Calculated properties

We ran DFT-HSE06 on BaIn2Pt (space group Cmcm, #63) and found that its computed band gap is 0.00 eV.

When the (010) surface of Sc2In2GaN5 (space group Immm) (6.8 Å film) is calculated with BEEF-vdW, the computed band gap is 0.64 eV.